DFT results

WC run on IrNi [I4_1/amd, No. 141], (001)-oriented surface, thickness t = 11.2 Å (remark: doubtful: it includes the strain energy of another functional's geometry) finished: surface formation energy = 3.23 J/m2
mBEEF run on TaPt2 [Pnma], (001) surface, 12.8 Å film (remark: doubtful: it includes the strain energy of another functional's geometry) finished: surface formation energy = 2.08 J/m2